Computed values

SnCdO2 (P4mm), on the lattice of SnZnO2 by DFT (LDA) → min. optical phonon freq. at Γ (imag. as negative) 114.2 cm^-1
EuPtCl4 (Pbcn) by PBE+U → enthalpy of formation -1.81 eV/atom
NiPdGeSi (Pm), (100)-plane biaxial strain: -1% by DFT-PBEsol → mean atomic volume 13.8 Å^3/atom
InAlP2 (P3m1) by PET-OMat-S (machine-learned potential) → mean atomic volume 23.5 Å^3/atom